{"compound": "monoclinic Bi2Ni3Te2", "space_group": "C2/m", "method": "PBEsol", "bulk modulus B [GPa]": 89}
{"compound": "trigonal PSe2Y3", "space_group": "P-3m1", "method": "PET-OMat-S (machine-learned potential)", "bulk modulus B [GPa]": 75}
{"compound": "Mg8Ag6Sn", "space_group": "R-3", "method": "MACE-MPA-0 (machine-learned potential)", "bulk modulus B [GPa]": 48}
{"compound": "Co2NiPd2Si10", "space_group": "Immm", "method": "PET-OMat-S (machine-learned potential)", "bulk modulus B [GPa]": 143}
{"compound": "tetragonal O4SiZn2", "space_group": "I-42m", "method": "MACE-MPA-0 (machine-learned potential)", "bulk modulus B [GPa]": 100}
{"compound": "orthorhombic AuCaIr", "space_group": "Imma", "method": "PET-OMat-S (machine-learned potential)", "bulk modulus B [GPa]": 114}
{"compound": "rhombohedral ordered Cs0.5K0.5O4Cl", "space_group": "R-3m", "method": "HSE06", "bulk modulus B [GPa]": 16}
{"compound": "orthorhombic BiCu4Sn3", "space_group": "Pmm2", "method": "SevenNet-l3i5 (machine-learned potential)", "bulk modulus B [GPa]": 74}
{"compound": "monoclinic MoNb2W8", "space_group": "C2/m", "method": "PBEsol", "bulk modulus B [GPa]": 291}
{"compound": "ReCr5", "space_group": "P-1", "method": "PBEsol", "bulk modulus B [GPa]": 300}
{"compound": "monoclinic Si5Sn2", "space_group": "C2/m", "method": "PET-MAD-S 1.6 (machine-learned potential)", "bulk modulus B [GPa]": 69}
{"compound": "monoclinic MoN2Ti3", "space_group": "C2/m", "method": "PET-MAD-S 1.6 (machine-learned potential)", "bulk modulus B [GPa]": 209}
{"compound": "SrCa2Ni9", "space_group": "R-3m", "method": "SevenNet-l3i5 (machine-learned potential)", "bulk modulus B [GPa]": 102}
{"compound": "tetragonal AcIO2Sr", "space_group": "I4mm", "method": "SevenNet-l3i5 (machine-learned potential)", "bulk modulus B [GPa]": 41}
{"compound": "monoclinic In2S", "space_group": "P2_1/m", "method": "r2SCAN", "bulk modulus B [GPa]": 43}
{"compound": "trigonal InLa2Pd6", "space_group": "P-3m1", "method": "PBEsol", "bulk modulus B [GPa]": 109}
{"compound": "monoclinic Ge2O5Zn", "space_group": "C2/c", "method": "rigid-ion Morse (force field)", "bulk modulus B [GPa]": 170}
{"compound": "HfZr2TiN4", "space_group": "P4mm", "method": "PBEsol", "bulk modulus B [GPa]": 274}
{"compound": "ZrTiN", "space_group": "Pmmn", "method": "PBEsol", "bulk modulus B [GPa]": 161}
{"compound": "ZrPdAg", "space_group": "I4mm", "method": "MACE-MPA-0 (machine-learned potential)", "bulk modulus B [GPa]": 135}
{"compound": "Hf2NbWC3", "space_group": "P-1", "method": "PET-OMAD-S (machine-learned potential)", "bulk modulus B [GPa]": 225}
{"compound": "HfCoNiIn", "space_group": "F-43m", "method": "PET-OMat-S (machine-learned potential)", "bulk modulus B [GPa]": 144}
{"compound": "HfVZrCrN4", "space_group": "Pmm2", "method": "PBEsol", "bulk modulus B [GPa]": 261}
{"compound": "Ti3AlCu12", "space_group": "Fmm2", "method": "EAM (force field)", "bulk modulus B [GPa]": 78}